Calculated properties

[r²SCAN-D4/SMD//B3LYP-D4 with no outer waters] aqueous conversion of [Hf(C2H3O2)2(OH)2(H2O)2] (pentagonal bipyramidal, singlet, ligand bound by 3 carboxyl O) to [Hf(C2H3O2)2(OH)2(H2O)] (pentagonal bipyramidal, singlet, ligand bound by 4 carboxyl O), balanced by liquid water; ligand, in any protonation state: acetate (remark: not checked against measurements): ΔG° at 25 °C = 5.8 kJ mol⁻¹
[r²SCAN + Boltzmann transport with a constant relaxation time] Sc₃NiC₄ (space group Immm, #71), r2SCAN-relaxed structure, a < b < c (remark: this method missed its lab check on Hall coefficients for a constant mean free path; the mean Hall coefficient's sign depends on the scattering that is assumed; so anisotropic that a polycrystal's value can lie far from the mean): initial slope dρ_H/dB of the ordinary Hall resistivity for B ∥ a at 295 K (negative if electron-like) = 11.7 ×10⁻¹⁰ m³/C, low-field Hall coefficient R0 for H ∥ b at T = 295 K = 2.83 ×10⁻¹⁰ m³/C, ordinary Hall coefficient R0 in the low-field limit (T = 295 K, H ∥ c, negative for electrons) = 7.45 ×10⁻¹⁰ m³/C, direction-averaged ordinary low-field Hall coefficient RH at 295 K (negative for electrons) = 7.31 ×10⁻¹⁰ m³/C
[r²SCAN+rVV10] clean p(2×2)-reconstructed Si(100) surface with asymmetric dimers, reaction SiH3Me → SiH2Me* + H* (SiH3Me = methylsilane), lateral cell area: 1.18 nm²: length of the new Si-Si bond in the product = 2.34 Å, final-state (FS) bond length of the new H–Si bond = 1.49 angstrom
[r2SCAN] antipolar orthorhombic (Pbca) ZrO2 with Ti on 9.38% of the cation sites, stress-free, one quasi-random Zr29Ti3O64 cell (remark: not checked against measurements): shortest lattice parameter of the pseudocubic cell = 5.013 angstrom, intermediate pseudo-cubic cell parameter = 5.074 angstrom, max(apc, bpc, cpc) = 5.242 angstrom
[PBE0-D3(BJ)//ωB97X-D3(BJ)] the gas-phase dissociative ionization e⁻ + FeOBr2 → FeOBr + Br⁺ + 2 e⁻ (remark: not checked against measurements; the double hybrid and the other functionals disagree): 0 K thermochemical threshold energy = 13.54 eV
[r²SCAN+rVV10] NbCl5 adsorbed on hydroxylated monoclinic HfO2(-111), with 2.3 terminal OH and 2.3 bridging OH per nm², coverage 0.76 per nm², intact (remark: a bond of the surface opens): shortest bond from adsorbate Cl to surface Hf = 2.60 angstrom, shortest bond from adsorbate Nb to surface O = 1.86 angstrom, O-H(surf)···Cl hydrogen bond length (shortest, H···Cl) = 2.19 angstrom, largest-magnitude change in Nb-Cl bond length on adsorption (signed) = 0.254 angstrom
[PBE0-D3(BJ) on r²SCAN+rVV10 geometries] organosilicate glass (SiCOH) with 25% of its bridges as Si-CH₂-Si (Si₃₂C₁₆O₄₈H₃₂ model), one Ne atom, deepest energy well in a single cell, centered 2.56 Å from the closest atom of the undisturbed matrix, with a closest contact of 2.60 Å between Ne and H (remark: not checked against measurements; the glass is a bond-switching model): E(host + dissolved gas) − E(host) − E(free gas) = -0.07 eV
[r2SCAN] N on O's site in amorphous In-Ga oxide (In:Ga = 2:1), charge 0, with N bonded to Ga at 1.88 Å, In at 2.13 Å, In at 2.21 Å (remark: a learned potential made the glass): AIM charge q(N) of that atom = -1.17 e
[r²SCAN+rVV10] NMe3 adsorbed on TiN(111), with a full layer of O in the places of the next N, not dissociated, surface concentration 1.08E14 cm-2 (remark: not checked against measurements; an idealized termination; a bond of the surface opens): Ead (negative values indicate attraction to the surface) = -1.19 eV
[r²SCAN on r²SCAN+rVV10 geometries] α-cristobalite SiO₂(101) slab with single (Q3) silanols at a coverage of 4.9 nm⁻², surface O atom (bonded to Si, and to B of the adsorbate; 0.3 Å below the adsorbate-free surface's top heavy atom) beside the adsorbed product of the step B-O-H* + Hf(NMe2)4 → B-O-Hf(NMe2)3* + HNMe2 (earlier: BCl3 binds at O-H and loses Cl as HCl, then H2O replaces the grafted group's Cl with OH, releasing HCl (twice)), areal coverage of 0.61 per square nanometer (remark: the product may have lower forms): initial-state Bader charge of O (no core hole) = -1.61 e, atoms-in-molecules (AIM) charge on O with the core vacancy present and its charge counted = -0.90 e
[HSE06 on r²SCAN geometries] InGaZnO₄ (amorphous), In atom (neighbours O at 2.07, 2.08, 2.15, 2.17 and 2.18 Å; nearest metal In at 3.19 Å; 4.97 Å from the defect) at an O vacancy (charge +1; the missing O was bonded to 2 In, 1 Ga and 1 Zn; nearest metals In at 2.1 Å, In at 2.2 Å, Ga at 2.4 Å, Zn at 2.5 Å and In at 3.2 Å) (remark: not checked against measurements; a learned potential made the glass; this method's Ga and In couplings were 30 to 70% too small in two measured radicals; the isotropic part lacks core polarization; this form is never the stable one in HSE06): isotropic hyperfine interaction with the indium-115 nucleus = 43.1 MHz, principal ¹¹⁵In hyperfine coupling constant of least magnitude = 41.3 MHz, ¹¹⁵In HFCC (intermediate-magnitude principal component) = 42.1 MHz, largest-magnitude principal value of the ¹¹⁵In hyperfine tensor = 46.0 MHz
[r²SCAN-D4//ωB97X-D3(BJ)] gaseous TiF2(NMe2), name: (dimethylamido)difluorotitanium (remark: not checked against measurements): first vertical ionization energy = 7.41 eV, adiabatic IP = 7.27 eV, electron affinity (vertical) = 0.23 eV
[HSE06 ΔSCF on r²SCAN geometries] 4H-SiC, nearest-neighbor Oᵢ–Fᵢ pair, 4H polytype, charge +1, on the C site with 4 Si at 1.88 to 1.90 Å, atom: C with 1 O at 1.40 Å, 1 F at 1.46 Å and 2 Si at 1.87 Å, 1.4 Å from the defect (remark: such values missed their lab check): C 1s binding energy shift with respect to the corresponding site in the pristine bulk = 4.98 eV, C 1s core-level shift with respect to the site-averaged pristine bulk value = 4.96 eV
[r²SCAN+rVV10] beta-Si₃N₄ (0001) surface bearing 6.0 NH₂ and 6.0 NH per nm², etch step (*N)Si(OH)3 + HCOOH(g) → *NH + Si(OCHO)(OH)3(g) (HCOOH breaking the last Si-N back bond; once the site has reacted with 2 H2O), lateral cell area of 1.50 nm² (remark: this method missed its lab check on barriers): reaction barrier with respect to the adsorbed reactant = 1.61 eV, relative energy of the transition state, with the separated reactants as zero = 0.67 eV, ETS − E_products(ads) = 1.89 eV
[r2SCAN] zinc-blende GaP (space group F-43m), Na on Ga's site, charge -2: radial distance R of the 4 nearest P atoms from Na = 2.55 angstrom, Na–P stretching force constant for the 4 nearest P neighbors = 4.6 eV/Å²
[rev-vdW-DF2] Rh(cyclo[CCH₂CH₂CHCHCH₂CH₂CH])* on Rh(211) (remark: this method missed its lab check): E_f [reference phases: Rh(s), CH₄(g), H₂(g)] = 6.00 eV